PET-MAD-S 1.6 (machine-learned potential) run on CdSc3Ag2 (P4/mmm) finished: lowest optical phonon at the zone centre (negative if imaginary) = 77.31 cm⁻¹
r2SCAN+D3(BJ) run on CsH2N (Cm) finished: volume = 18 Å³/atom
DFT-PBEsol run on Cu3BiS4 (P-43m) finished: volume = 20 Å³/atom
MACE-MPA-0 (machine-learned potential) run on Cu2YGaS4 (I-4), same cell size and shape as Cu2InGaS4 (remark: without LO-TO splitting) finished: top optical phonon = 329 cm-1
CHGNet 0.3.0 (machine-learned potential) run on MgHg4S4Se (R3m), +0.8% (0001) biaxial strain finished: lowest optical phonon at the zone centre (negative if imaginary) = 13.54 cm⁻¹
DFT-PBEsol run on thortveitite (Sc2Si2O7), +3% biaxial strain in (100), no Poisson relaxation finished: static permittivity = 12
DFT-r2SCAN run on In3AlP3N (Pmm2) finished: density = 4.713 g/cm³, mean distance to the nearest neighbour = 2.300 Å, lattice constant a = 3.836 Å, lattice constant b = 8.046 Å, lattice constant c = 5.461 Å, mean distance from the N site to its 4 nearest neighbours = 2.167 Å
DFT-r2SCAN run on In6Si5 (R-3c) finished: density = 5.232 g/cm³, mean distance to the nearest neighbour = 2.603 Å, lattice constant a = 12.23 Å, lattice constant c = 12.19 Å, mean distance from the In site to its 5 nearest neighbours = 2.794 Å
DFT-r2SCAN run on HfSnO4 (Cmmm), -0.75% (100) biaxial strain finished: lattice constant a = 6.791 Å, lattice constant b = 6.768 Å, lattice constant c = 3.174 Å, density = 8.225 g/cm³, mean distance to the nearest neighbour = 2.065 Å, shortest distance from O to its first shell of neighbours = 2.063 Å
DFT-r2SCAN run on YZrB4 (P6/mmm) finished: elastic constant C33 = 391.9 GPa, elastic constant C44 = 206.9 GPa, Poisson's ratio (Hill average) = 0.128, longitudinal speed of sound in a polycrystal = 9.184 km/s, transverse speed of sound in a polycrystal = 5.998 km/s, elastic Debye temperature = 876.2 K
EAM (force field) run on Ti4Mo (R-3m) finished: volume = 17 Å³/atom
HISS run on MgHg6Te7 (R3m), [0001] axis strained uniaxially by +1.6% finished: volume = 35 Å³/atom